Calculated properties

We ran SCAN+rVV10 on Cu3ZnAl2 (Cmmm, #65) (remark: doubtful: it includes the strain energy of another functional's geometry) and found that its total energy with respect to the Imma-ordered phase is -0.840 meV per atom.

When Ta2Sn2S7Se (P3m1, #156) is calculated with rVV10, the lowest zone-centre optic mode frequency (negative when imaginary) is 17.78 cm⁻¹.

We ran r²SCAN on TiPd4Ge3 (I4/mmm) and found that its average DOS within approximately ±0.2 eV of the Fermi level is 0.364 states/eV per atom, its VRH shear modulus G is 17.22 GPa, its Young's modulus (Voigt–Reuss–Hill average) is 49.71 GPa, its elastic modulus C11 is 200.1 GPa, its elastic modulus C12 is 121.5 GPa and its elastic modulus C13 is 130.2 GPa.

We ran GLLB-SC on Cd2HgZnS4 (Cm, #8) and found that its computed minimum direct band gap is 1.660 eV.

We ran PET-MAD-S 1.6 (machine-learned potential) on Hf2NbSi2Ge (Cmmm, #65) and found that its lowest zone-centre optic mode frequency (negative when imaginary) is -35.90 cm⁻¹.

We ran r²SCAN on SnPtS3Se (Pm) and found that its E_onset (α = 10 μm⁻¹) is 1.696 eV, its reflectivity R(λ = 589 nm) is 36.96 %, its refractive index n (λ = 589 nm) is 3.947, its optical constant k at λ = 589 nm is 0.756, its refractive index n (λ = 193 nm) is 2.113 and its optical constant k at λ = 193 nm is 1.880.

When GeI3 (R-3, #148) is calculated with r2SCANh, the computed minimum direct band gap is 2.933 eV.

When SrCaFeGeO6 (P4/nmm, #129) is calculated with PBEsol (remark: doubtful), the spin polarisation near the Fermi level is -50.25 % and the highest spin moment of any atom is 2.865 Bohr magnetons.

We ran PBEsol on PbSnMgTe3 (Imm2, #44) (+1% (100) biaxial strain) and found that its V/N is 30.7 Å3/atom.

When Fe2NiPt (P4/mmm, #123) is calculated with SevenNet-0 (machine-learned potential), the V/N is 12.7 Å3/atom.

We ran LAK on Sr4SbAsBr2 (I-4m2) (remark: doubtful: it includes the strain energy of another functional's geometry) and found that its formation energy per atom is -1.76 eV/atom.

When HfMn4Zn (F-43m, #216) is calculated with PBEsol, the computed band gap is 0.00 eV.